Computed values

PET-MAD-S 1.6 (machine-learned potential) run on YRh2PdGa4 [R-3m], neutral gallium vacancy (10-fold site), supercell size: 32 atoms, reference: pure elements finished: energy of formation = 1.51 eV
LDA run on YGeBi [Cmcm], neutral bismuth vacancy, supercell size: 30 atoms, reference: pure elements (remark: doubtful: it includes the strain energy of another functional's geometry) finished: energy of formation = -0.08 eV
PET-MAD-S 1.6 (machine-learned potential) run on TiTaGe [I4/mmm], neutral Ta vacancy, 30-atom cell, from the pure elements finished: energy of formation = 1.19 eV
revTPSS run on Cs3PoSe [P-6], neutral polonium vacancy (site 2 of 2), supercell size: 30 atoms, reference: pure elements (remark: doubtful: it includes the strain energy of another functional's geometry) finished: energy of formation = 2.56 eV
mBEEF run on Ga3P2As [P63mc], neutral phosphorus vacancy (site 1 of 2), supercell size: 36 atoms, reference: pure elements (remark: doubtful: it includes the strain energy of another functional's geometry) finished: energy of formation = 3.91 eV
r2SCAN run on ordered In0.375Ga0.25Al0.375As [P222], neutral arsenic vacancy (next to 2 Al, 1 Ga and 1 In), supercell size: 32 atoms, reference: pure elements finished: energy of formation = 3.46 eV
SCAN+rVV10 run on Y3Sc2In3N8 [Cm], neutral nitrogen vacancy (site 4 of 8), supercell size: 32 atoms, reference: pure elements (remark: doubtful: it includes the strain energy of another functional's geometry) finished: energy of formation = 2.98 eV
r2SCAN run on PbCdS2 [P1], neutral sulfur vacancy (site 6 of 6), supercell size: 24 atoms, reference: pure elements finished: energy of formation = 2.52 eV